DFT results

Task: estimate the DFT-r2SCAN result for NaMgIrH₆ in R3̄m.
Answer: density 5.04 g/cm³, energy above competing phases 5 meV/atom and cohesive energy 3.13 eV/atom

Task: estimate the r2SCAN+U result for LaMnF6 in P21/c.
Answer: density 4.65 g/cm³ and energy above competing phases 37 meV/atom

Q: What does DFT-r2SCAN give for Zn₃WO₅ in P6̄2m?
A: The density is 6.85 g/cm³, the energy above competing phases is 294 meV/atom, the cohesive energy is 4.46 eV/atom and the states at Fermi level is 0.11 per eV per atom.

Q: What does r2SCAN+rVV10 give for V₂O₅ in P1 (NSP calculation)?
A: The density is 3.81 g/cm³ and the cohesive energy is 5.86 eV/atom.
When V2O5 (Pmmn) is measured, the density is 3.357 g/cm³ and the cohesive energy is 5.56 eV per atom.

Task: estimate the DFT-r2SCAN result for TaNbC₂ in P6₃/mmc.
Answer: density 11.09 g/cm³, energy above competing phases -12 meV/atom, cohesive energy 8.09 eV/atom and states at Fermi level 0.17 per eV per atom

Q: What does DFT-r2SCAN give for BaI₂ in Fm3̄m?
A: The density is 4.51 g/cm³, the energy above competing phases is 10 meV/atom and the cohesive energy is 3.60 eV/atom.
In experiments on BaI2 (Pnma), the density is 5.15 g/cm³ (printed as specific gravity) and the cohesive energy is 237 kcal/mol.

Task: estimate the DFT-r2SCAN result for Ag₃B₂ in P3̄.
Answer: density 8.66 g/cm³, energy above competing phases 137 meV/atom, cohesive energy 4.06 eV/atom and states at Fermi level 0.20 per eV per atom

Q: What does DFT-r2SCAN give for CaC₂As₂ in P1̄?
A: The density is 3.90 g/cm³, the energy above competing phases is 52 meV/atom, the cohesive energy is 5.09 eV/atom and the states at Fermi level is 0.11 per eV per atom.